At the HSE06 on r2SCAN+rVV10 geometries level, ZrO<sub>2</sub>, tetragonal, S.G. P42/nmc, cation sites 6.25% Y and 6.25% Ta (stress-free, one quasi-random Zr28Y2Ta2O64 cell) (remark: not checked against measurements) shows a calculated energy band gap (counting any defect levels) of 5.51 eV.

According to DFT-HSE06, Sm-doped monoclinic HfO<sub>2</sub> (P21/c) with Sm on 12.5% of cation sites and charge-compensating vacancies on 3.12% of O sites (stress-free, one quasi-random Hf28Sm4O62 cell) (remark: not checked against measurements; 4f levels left out) has a calculated energy band gap (counting any defect levels) of 5.35 eV.

According to HSE06 on r2SCAN+rVV10 geometries, planar-constrained hexagonal h-Al<sub>0.83</sub>Sc<sub>0.17</sub>N with 16.7% of the cations replaced by Y (stress-free, one quasi-random Al32Sc8Y8N48 cell) (remark: this method missed its lab check) has a calculated energy band gap (counting any defect levels) of 2.66 eV.

According to DD-PBE0 on r2SCAN+rVV10 geometries, a periodic stack of TiO<sub>2</sub> and SnO<sub>2</sub> (001) layers sharing one rutile lattice (1 and 1 cation planes in turn, stress-free, space group Cmm2) (remark: not checked against measurements) has a calculated energy band gap of 3.62 eV.